Calculated properties

compound; symmetry; case; functional; remark; surface energy [J/m2]
Ru2P; Fm-3m; (111) surface, 12.7 Å film; vdW-DF; doubtful: it includes the strain energy of another functional's geometry; 1.64
AlAs (aluminum arsenide); -; (110) slab, 8.0 Å thick film; DFT (LDA); -; 0.89
Sc2Y(11-20); R-3m; 8.4 Å thick film; DFT-PBEsol; -; 1.26
As2LuNi4(001); P42/mnm; 7.4 Å thick film; SevenNet-0 (machine-learned potential); -; 1.37
ordered Sc0.5Al0.5N(110); P4/mmm; 8.6 Å thick film; PET-MAD-S 1.6+D3(BJ) (machine-learned potential); -; 1.57
Cd6S3Se2Te(10-10); P31m; 13.0 Å thick film; CHGNet 0.3.0 (machine-learned potential); -; 0.15
TiCoCuAl; Pmm2; (110) surface, 4.4 Å film; DFT-r2SCAN; -; 1.66
Al4CuRu(11-20); R-3m; 6.2 Å thick film; DFT-PBE; -; 1.33
ordered Zr0.5Ti0.5O2(100); Pmma; 9.7 Å thick film; rigid-ion Morse (force field); -; 1.70
CoNiSi4; Pmmn; (100) surface, 7.6 Å film; PET-OMat-S (machine-learned potential); -; 1.47
Co2CuNi2(001); Immm; 12.4 Å thick film; DFT-PBEsol; -; 2.91
Hf3N4Nb(100); C2/m; 15.5 Å thick film; rVV10; doubtful: it includes the strain energy of another functional's geometry; 2.80
N2TaW(11-20); P-6m2; 7.2 Å thick film; DFT-r2SCAN; -; 2.34
rutile hafnium oxide(001); -; 6.4 Å thick film; revTPSS; doubtful: it includes the strain energy of another functional's geometry; 1.67
B2NiTa(001); Pnma; 8.1 Å thick film; DFT-r2SCAN; -; 3.13
corundum-type Ti2O3; R-3c; (0001) surface, 4.6 Å film; SevenNet-0 (machine-learned potential); -; 0.98
HgTe (mercury telluride); F-43m; (110) slab, 13.8 Å thick film; Stillinger-Weber (force field); -; 0.42
chlorargyrite (silver chloride); -; (001) slab, 8.4 Å thick film; DFT-PBE; -; 0.13
Ru (ruthenium); -; (10-10) slab, 7.0 Å thick film; DFT-r2SCAN; -; 3.17
C2SiW(11-20); P3m1; 9.3 Å thick film; DFT-PBE; -; 1.98
Cu5Ir(100); C2/m; 18.8 Å thick film; DFT-PBE; doubtful: it includes the strain energy of another functional's geometry; 1.39
zinc blende niobium nitride(110); -; 8.4 Å thick film; DFT-r2SCAN; -; 1.11
AgCuSn; I4/mmm; (001) surface, 12.8 Å film; DFT-PBE; -; 0.42
CdMg2O3(010); Immm; 4.5 Å thick film; DFT-PBE; -; 0.62
K2O7Pb2Si2(10-10); P-3; 5.0 Å thick film; DFT-PBEsol; doubtful: it includes the strain energy of another functional's geometry; 0.53
Na6SbBi; P-6m2; (11-20) surface, 5.4 Å film; PBE+D3; doubtful: it includes the strain energy of another functional's geometry; 0.43
β-MoSi2; P6222; (0001) surface, 4.4 Å film; DFT-r2SCAN; -; 2.16
NiCu5; C2/m; (100) surface, 18.4 Å film; DFT-PBE; doubtful: it includes the strain energy of another functional's geometry; 1.76
CNZr2(11-20); R-3m; 8.2 Å thick film; MACE-MPA-0 (machine-learned potential); -; 2.87
ordered W0.5Mo0.5(001); Imma; 18.0 Å thick film; EAM (force field); -; 2.40
β-SrSi2; I41/amd; (110) surface, 7.9 Å film; PBE+D3; doubtful: it includes the strain energy of another functional's geometry; 0.91
CuIrLu4Zn2(10-10); R-3m; 5.5 Å thick film; DFT-PBEsol; -; 1.51